Simulation summary

Rb2PdO2 (Immm) by SevenNet-l3i5+D3(BJ) (machine-learned potential) → atomic volume 18.3 A^3/atom
Fe2CoGe (F-43m) by BEEF-vdW → lowest zone-center optical phonon frequency (negative if imaginary) 208.3 cm-1
Pd1 Pt1 Ta2 (Cmmm), +0.5% biaxial strain in the (001) plane by DFT (r2SCAN) (remark: without LO-TO splitting) → highest-frequency Γ mode without LO–TO splitting 198 cm-1
Au2 Br1 Cs6 I3 (C2) by MN15 → calculated band gap E_g 4.64 eV